[r²SCAN+D3(BJ)] As2 Ga5 N2 Sb1 (11-20) surface (R3m), 7.4 Å slab: electron affinity = 3.67 eV
[r2SCAN meta-GGA] Al5 Nb1 Ru6 (C2/m): density of electronic states g(E) within roughly 0.4 eV on either side of the Fermi level = 0.621 states/eV per atom
[r2SCAN meta-GGA] As2 Ga7 P4 Sb1 (R3m), gallium-site indium (site 3 of 7), substituted fraction x = 1/21: unit-cell edge length a = 3.979 Å, c = 68.41 Å, ⟨d⟩ from the doped site to its 4 NNs = 2.629 Å, relative change in volume per atom = 1.099 %
[r2SCAN meta-GGA] Mo3 Si4 Tb2 (010) surface (P2₁/c), 3.4 Å slab: density of electronic states g(E) within roughly 0.2 eV on either side of the Fermi level = 0.679 states/eV per atom, spin polarisation in the vicinity of the Fermi level = -28.04 %, maximum spin magnetic moment on a single atom = 5.971 μ_B
[HSE06+D3] Bi1 S2 (C2/m): Bi–neighbour distance averaged over the 5 closest atoms = 2.778 Å
[HSE06 hybrid DFT] Al4 As3 Ga1 P2 (11-20) surface (R3m), 5.9 Å slab: electron affinity = 4.87 eV
[HSE06 hybrid DFT] F4 Mg1 Mn1 (C2/c): maximum spin magnetic moment on a single atom = 4.473 μ_B
[DFT (PBEsol)] Al2 La1 Sc1 (Fm-3m), neutral vacancy on the lanthanum sublattice, 32-atom host supercell: density of electronic states g(E) within roughly 0.4 eV on either side of the Fermi level = 0.646 states/eV per atom
[DFT (PBEsol)] La6PSb5 (C2/m): elastic Debye temperature θD = 236.4 K
[rMS-RPBEl] Ag2 Au8 Cr1 (P-1) (remark: not the ground state): total magnetic moment per atom = 0.37 μB per atom
[HISS] Fe3 Si1 (P6₃/mmc), silicon-site indium, In doping level: 25%: density of electronic states g(E) within roughly 0.4 eV on either side of the Fermi level = 0.279 states/eV per atom, spin polarisation in the vicinity of the Fermi level = -18.65 %, net magnetic moment of the simulation cell (spin only) = 35.6 μ_B, maximum spin magnetic moment on a single atom = 3.152 μ_B
[DFT (PBEsol)] La2 Pt1 Si2 (C2/m), neutral vacancy on the silicon sublattice (9-fold site), 30-atom host supercell: density of electronic states g(E) within roughly 0.4 eV on either side of the Fermi level = 0.712 states/eV per atom
[DFT (PBEsol)] Al3 Cu2 Fe3 (Immm): density of electronic states g(E) within roughly 0.4 eV on either side of the Fermi level = 0.940 states/eV per atom, spin polarisation in the vicinity of the Fermi level = -49.48 %, maximum spin magnetic moment on a single atom = 1.426 μ_B
[r2SCAN meta-GGA] Cr1 N1 Ta1 (10-10) surface (P31m), 13.1 Å slab (remark: doubtful): density of electronic states g(E) within roughly 0.2 eV on either side of the Fermi level = 0.479 states/eV per atom, spin polarisation in the vicinity of the Fermi level = 16.05 %, maximum spin magnetic moment on a single atom = 2.361 μ_B
[PBE0] Ir1 Ni1 O6 Ra2 (Fm-3m), neutral interstitial nickel, 30-atom host supercell: calculated maximum bandgap in the neighbourhood of the Fermi energy = 1.725 eV, calculated E_LUMO − E_HOMO = 1.725 eV, net magnetic moment of the simulation cell (spin only) = 13 μ_B, maximum spin magnetic moment on a single atom = 1.762 μ_B
[HLE17] C1 Na1 (010) surface (Immm), 13.5 Å slab: calculated Eg = 4.31 eV
[r2SCAN meta-GGA] Co2 Pt1 V1 (P4/mmm), cobalt-site copper, substituted fraction x = 1/16 (remark: doubtful): density of electronic states g(E) within roughly 0.4 eV on either side of the Fermi level = 0.716 states/eV per atom, spin polarisation in the vicinity of the Fermi level = -77.15 %, net magnetic moment of the simulation cell (spin only) = 5.172 μ_B, maximum spin magnetic moment on a single atom = 1.735 μ_B
[DFT (PBEsol)] c-Zr₃N₄ (I-43d), zirconium-site rhenium, substituted fraction x = 1/12 (remark: doubtful: the moment doesn't fit the electron count, so bands are partly filled on this k-mesh): calculated E_LUMO − E_HOMO = 0.000 eV
[DFT (PBEsol)] Ca2TiO4 (Fddd), neutral Ti vacancy, 28-atom cell, from the pure elements (remark: doubtful: the run may have ended in a false, metastable or unconverged electronic or spin state): ΔEf = 15.39 eV
[SevenNet-0 (machine-learned potential)] Si6 Ti2 V1 (C222): shear modulus (VRH average) = 58.88 GPa, Hill-averaged Young's modulus = 157.3 GPa, Poisson's ratio from the Hill-averaged bulk and shear moduli = 0.336, polycrystalline longitudinal sound velocity = 7.483 km/s, isotropic aggregate VS = 3.719 km/s, elastic Debye temperature θD = 519.8 K
[HSE06 hybrid DFT] B6 Fe2 U1 (Immm), boron-site selenium (3-fold site), substituted fraction x = 1/18: density of electronic states g(E) within roughly 0.4 eV on either side of the Fermi level = 0.223 states/eV per atom, spin polarisation in the vicinity of the Fermi level = -11.26 %, net magnetic moment of the simulation cell (spin only) = 13.5 μ_B, maximum spin magnetic moment on a single atom = 1.652 μ_B
[HSE06 hybrid DFT] F3 K3 Mo1 O3 (R3), molybdenum-site tantalum, Ta doping level: 14.3%: unit-cell edge length a = 6.260 Å, c = 15.52 Å, ⟨d⟩ from the doped site to its 3 NNs = 1.860 Å, relative change in volume per atom = 0.516 %
[DFT (PBEsol)] Ti4MnSe8 (F-43m): c44 = 23.23 GPa, maximum spin magnetic moment on a single atom = 3.928 μ_B, Poisson's ratio from the Hill-averaged bulk and shear moduli = 0.352, polycrystalline longitudinal sound velocity = 3.861 km/s, isotropic aggregate VS = 1.846 km/s, elastic Debye temperature θD = 222.5 K
[PET-MAD-S 1.6 (machine-learned potential)] BaMgCdPAs (Cmc21): shear modulus (VRH average) = 16.09 GPa, Hill-averaged Young's modulus = 43.58 GPa, ω_max(Γ) of the simulation cell = 276.2 cm^-1, Poisson's ratio from the Hill-averaged bulk and shear moduli = 0.354, polycrystalline longitudinal sound velocity = 3.779 km/s, isotropic aggregate VS = 1.795 km/s